First-principles data

Ba$_2$Pb (space group #136) by rev-vdW-DF2 -> magnetic moment 0.0 Bohr magnetons per atom
Au$_3$Bi$_2$Ga (space group #156) by r²SCAN -> magnetic moment 0.0 Bohr magnetons per atom